Nb2AuC (R3m)
functional: DFT (r2SCAN)
density of states within about 0.2 eV of the Fermi energy: 0.659 states/eV per atom
avg. Fermi velocity vF: 4.045 10⁵ m/s

Sr5Ga2 (C2/c), (001) surface, 12.1 Å film
functional: DFT (r2SCAN)
vacuum work function: 2.77 eV

AuSn3Sb (P21/c), (001) surface, 17.8 Å film
functional: DFT-LDA
calculated electronic band gap: 0.00 eV

ordered AgSn1.5Ge0.5Te3 (P-1), neutral oxygen in an interstitial position, 36-site supercell, all Δμ = 0 relative to the elemental phases
functional: DFT (PBEsol)
E_f: -0.75 eV

α-gallium oxide (R-3c), nickel substituting for gallium, site fraction 1/28
functional: r2SCAN+rVV10
net μ_spin per cell: 3 Bohr magnetons
largest local magnetic moment (spin contribution): 2.028 Bohr magnetons

LaLu3Co2Sn5 (Cm)
functional: DFT (PBEsol)
density of states within about 0.4 eV of the Fermi energy: 0.597 states/eV per atom
enthalpy of mixing ΔH_mix from the C2/m end members Lu4Co2Sn5 and La4Co2Sn5: -4.693 meV per atom

AgCoF4 (Cmmm)
functional: DFT (r2SCAN)
remark: not the ground state
largest local magnetic moment (spin contribution): 3.083 Bohr magnetons

Mg3Ru3Ga2B (P-62m), neutral B-on-Ru antisite, 27-atom cell, from the pure elements
functional: DFT (PBEsol)
E_f: 1.17 eV

ordered Cd0.6Zn0.4S0.8Te0.2 (Imm2), neutral zinc antisite on the cadmium site (site 1 of 3), 30-atom supercell
functional: hybrid DFT (HSE06)
average outward relaxation of the first-neighbor shell around the defect: -0.149 Å
largest displacement of a host atom: 0.164 Å

CaPtAl (P4/nmm), (100) facet, 6.3 Å thick film
functional: DFT (PBEsol)
vacuum work function: 3.48 eV

Mg4IrRhSn2 (P-6m2), neutral rhodium antisite on the iridium site, 32-site supercell, all Δμ = 0 relative to the elemental phases
functional: BEEF-vdW
remark: doubtful: it includes the strain energy of another functional's geometry
E_f: -0.20 eV

Hf6PtIn2 (P-62m), neutral Hf vacancy (13-fold site), 27-atom cell, from the pure elements
functional: hybrid DFT (HSE06)
remark: doubtful: it includes the strain energy of another functional's geometry
E_f: 2.36 eV

AuSbTe (C2/c), (110) facet, 12.6 Å thick film
functional: hybrid DFT (HSE06)
surface energy σ: 0.17 J/m^2

V8W (I4/mmm), manganese substituting for vanadium (14-fold site), site fraction 1/24
functional: hybrid DFT (HSE06)
density of states within about 0.4 eV of the Fermi energy: 0.995 states/eV per atom

Sc3Rh2Ag (P4/mmm), (110) facet, 9.0 Å thick film
functional: DFT (r2SCAN)
avg. NN distance rNN: 2.719 Å
geometric slab thickness excluding atomic radii: 6.918 Å
shortest nearest-neighbor distance: 2.587 Å

stannite copper cadmium tin selenide (I-42m), bismuth substituting for tin, site fraction 1/4
functional: PET-OMAD-S (machine-learned potential)
ΔE_sub: 0.86 eV

VZn7 (Fm-3m), hafnium substituting for vanadium, site fraction 1/4
functional: hybrid DFT (HSE06)
remark: doubtful: it includes the strain energy of another functional's geometry
ΔE_sub: -0.25 eV

RuCo2AlC (P4/mmm)
functional: DFT (PBEsol)
incompressibility: 258 GPa

Sc6SiTe5 (C2/m)
functional: SevenNet-0 (machine-learned potential)
cell volume per atom: 24.7 Å³ per atom

PbSnTe2 (R-3m), (11-20) facet, 9.0 Å thick film
functional: PET-OMat-S (machine-learned potential)
surface energy σ: 0.18 J/m^2

FrLuSe2 (R-3m), (11-20) surface, 8.2 Å film
functional: HSE12s
VBM depth below vacuum: 4.68 eV

Y2Pt2In (P4/mbm), (100) surface, 15.4 Å film
functional: r2SCAN+SOC
surface energy σ: 1.49 J/m^2

Mg6RhAg2 (P-3m1), neutral silver antisite on the magnesium site (next to 4 Ag, 7 Mg and 3 Rh), 36-site supercell, all Δμ = 0 relative to the elemental phases
functional: DFT (PBEsol)
E_f: 0.66 eV

Co5Pt4, (110)-oriented slab, thickness ≈ 11 Å, indexed as {100} in the underlying cubic cell, Cu substituted for the outermost Co
functional: hybrid DFT (HSE06)
density of states within about 0.2 eV of the Fermi energy: 0.291 states/eV per atom
spin polarization ratio near the Fermi energy: -19.96 %
largest local magnetic moment (spin contribution): 2.354 Bohr magnetons